{"formula": "gaseous IrO⁺", "case": "quintet, cation of: iridium monoxide", "xc": "r2SCAN-D4//ωB97X-D3(BJ)", "remark": "the singlet is spin-contaminated, so the true gap may differ much", "electronic energy of the singlet relative to the quintet [eV]": 0.61}
{"formula": "gaseous W(PF3)", "case": "name: (trifluorophosphine)tungsten", "xc": "ωB97M-V//ωB97X-D3(BJ)", "remark": "the singlet is spin-contaminated, so the true gap may differ much; a ground state's spin is unsure", "electronic energy of the singlet relative to the quintet [eV]": 0.23}
{"formula": "gaseous Ru(OMe)⁺", "case": "quintet, cation of: methoxoruthenium", "xc": "r2SCAN-D4//ωB97X-D3(BJ)", "remark": "the singlet is spin-contaminated, so the true gap may differ much", "electronic energy of the singlet relative to the quintet [eV]": 0.69}
{"formula": "gaseous RuF3(OH)", "case": "name: trifluoro(hydroxo)ruthenium", "xc": "ωB97M-V//ωB97X-D3(BJ)", "remark": "a ground state's spin is unsure", "electronic energy of the singlet relative to the quintet [eV]": 0.11, "electronic energy of the triplet relative to the quintet [eV]": 0.22}